At the PBEsol+D3(BJ) level, AlBN2 in R3m shows a computed largest eigenvalue gap in the neighborhood of the Fermi level of 2.986 eV and a computed HOMO-LUMO energy gap ΔEHL of 2.986 eV.

According to HSE06, a neutral Zn antisite on the Te site (site 2 of 6) in cadmium zinc telluride Cd3Zn5Te8 in Pmm2 (32-atom supercell) (remark: doubtful) has a computed largest eigenvalue gap in the neighborhood of the Fermi level of 0.773 eV, a M_tot per cell of 0.250 μ_B and a maximum atom-resolved spin moment of 0.023 μ_B.

At the r2SCAN level, a Pb atom occupying a Ga lattice site in wurtz-stannite AgCd2GaS4 (1 of 4 replaced) shows a M_tot per cell of 1 μ_B and a maximum atom-resolved spin moment of 0.174 μ_B.

At the HSE06 level, a neutral Rh antisite on the Ir site in TaMnIrRh intermetallic in I-4m2 (32-atom cell, chemical potentials of the pure elements) (remark: doubtful: it includes the strain energy of another functional's geometry) shows an E_form of 0.05 eV.

At the MS-B86bl level, Br substituting for Te (3-fold site) in Sn2Te3 in R-3m (1 in 21) shows an average DOS within approximately ±0.4 eV of the Fermi level of 0.479 states/eV per atom.

At the r2SCAN level, AuSbSrTe3 in P21/m shows a computed largest eigenvalue gap in the neighborhood of the Fermi level of 0.489 eV and a computed HOMO-LUMO energy gap ΔEHL of 0.489 eV.

According to HSE06, a (110)-oriented surface of TaMn intermetallic in Pm-3m (10.7 Å thick film) (remark: doubtful) has a workfunction of 4.81 eV.

At the r2SCAN level, a neutral P antisite on the As site (next to 2 Nb and 4 Ta) in AsNbPTa in P1 (24-atom cell, chemical potentials of the pure elements) shows an E_form of -0.67 eV.

According to optB88-vdW, Y4PtAl3 intermetallic in Pmm2 has an average DOS within approximately ±0.4 eV of the Fermi level of 0.872 states/eV per atom.

At the PET-OMat-S (machine-learned potential) level, the calcium yttrium selenide CaY5Se6 in C2/m shows a formation energy of -1.81 eV/atom.

At the HSEsol level, a (010)-oriented surface of gallium aluminum arsenide GaAl2As3 in Cmc21 (10.4 Å thick film) (remark: doubtful: it includes the strain energy of another functional's geometry) shows a γ_surf of 0.74 J/m2.

At the sX-LDA level, a (010)-oriented surface of ClMnS2Sb in Pnma (3.8 Å thick film) (remark: not the ground state) shows an E_vac − E_VBM of 6.82 eV.